{"formula": "B2 PdSc", "case": "(211) facet", "xc": "DFT (PBEsol)", "surface energy per unit area [J/m2]": 1.52}
{"formula": "Hf7BaAsO16", "sg": "P1", "case": "(2-12) facet", "xc": "DFT (r2SCAN)", "surface energy per unit area [J/m2]": 0.92}
{"formula": "Nb2CP MAX phase", "case": "(10-11) facet", "xc": "DFT (PBEsol)", "surface energy per unit area [J/m2]": 2.32}
{"formula": "K3PdHg2", "sg": "Pnma", "case": "(102) surface", "xc": "DFT (r2SCAN)", "surface energy per unit area [J/m2]": 0.23}
{"formula": "Bi3SbTe6", "sg": "Cm", "case": "(010) facet", "xc": "r2SCAN+D4", "surface energy per unit area [J/m2]": 0.52}
{"formula": "Ga24Ge5O48C", "sg": "P2/m", "case": "(001) facet", "xc": "DFT (r2SCAN)", "remark": "may be polar", "surface energy per unit area [J/m2]": 1.25}
{"formula": "In3Rh4Sc", "sg": "I4/mmm", "case": "(114) facet", "xc": "DFT (r2SCAN)", "surface energy per unit area [J/m2]": 1.44}
{"formula": "GaAgY2", "sg": "Fm-3m", "case": "(111) facet", "xc": "DFT (r2SCAN)", "surface energy per unit area [J/m2]": 1.18}
{"formula": "Y13Gd3O24", "sg": "P1", "case": "(11-3) facet", "xc": "DFT (r2SCAN)", "surface energy per unit area [J/m2]": 1.07}
{"formula": "Cu3RhMg2", "sg": "R-3m", "case": "(10-14) facet", "xc": "r2SCAN+rVV10", "surface energy per unit area [J/m2]": 1.69}
{"formula": "Al2CTe", "sg": "Pna2_1", "case": "(110) facet", "xc": "DFT (r2SCAN)", "surface energy per unit area [J/m2]": 0.97}
{"formula": "Ti3MnSr4O12", "sg": "Im-3m", "case": "(211) facet", "xc": "DFT (r2SCAN)", "surface energy per unit area [J/m2]": 1.28}
{"formula": "Ta3Zr2Ge4", "sg": "Pnma", "case": "(110) facet", "xc": "DFT (r2SCAN)", "surface energy per unit area [J/m2]": 1.97}
{"formula": "CaNi2O5", "sg": "Pmmn", "case": "(101) facet", "xc": "DFT (r2SCAN)", "surface energy per unit area [J/m2]": 0.62}
{"formula": "W5Si3 (pentatungsten trisilicide)", "sg": "I4/mcm", "case": "(211) facet", "xc": "DFT-LDA", "surface energy per unit area [J/m2]": 2.71}
{"formula": "ScNi4Sb3O12", "sg": "P1", "case": "(010) facet", "xc": "r2SCAN+U+rVV10", "remark": "may be polar", "surface energy per unit area [J/m2]": 1.22}
{"formula": "NaBS2 (sodium metathioborate)", "sg": "R-3c", "case": "(0001) facet", "xc": "DFT (r2SCAN)", "surface energy per unit area [J/m2]": 0.18}
{"formula": "Cd2GeO4 (cadmium orthogermanate)", "sg": "Pnma", "case": "(100) facet", "xc": "DFT (r2SCAN)", "surface energy per unit area [J/m2]": 0.62}
{"formula": "CaTiO3 (calcium titanate)", "sg": "R3c", "case": "(02-21) facet", "xc": "DFT (r2SCAN)", "surface energy per unit area [J/m2]": 1.33}
{"formula": "Y2TlPb3", "sg": "Cmmm", "case": "(131) surface", "xc": "DFT (r2SCAN)", "surface energy per unit area [J/m2]": 0.61}
{"formula": "HfB12 (hafnium dodecaboride)", "sg": "Fm-3m", "case": "(110) facet", "xc": "r2SCAN+rVV10", "remark": "perhaps lowered by a distortion", "surface energy per unit area [J/m2]": 2.81}
{"formula": "Zr4SiC2", "sg": "Cmcm", "case": "(001) facet", "xc": "r2SCAN+rVV10", "surface energy per unit area [J/m2]": 2.27}
{"formula": "HfY2N3", "sg": "P-3m1", "case": "(10-12) facet", "xc": "DFT (r2SCAN)", "surface energy per unit area [J/m2]": 1.30}
{"formula": "Ni3Cu2Li5O10", "sg": "P-1", "case": "(111) facet", "xc": "DFT (r2SCAN)", "surface energy per unit area [J/m2]": 0.87}